First-principles data

Calculations on randomly distributed Mg_Al substitutional defects in AlIr (Pm-3m, cubic) (Al-site fraction 24%, overall site fraction 11.8/100) with DFT-PBEsol yield a shortest Mg–Mg distance of 2.96 Å, a shortest Mg–Al distance of 2.97 Å, a shortest Mg–Ir distance of 2.57 Å, a shortest Al–Al distance of 2.99 Å, a shortest Al–Ir distance of 2.52 Å and a shortest Ir–Ir distance of 2.89 Å.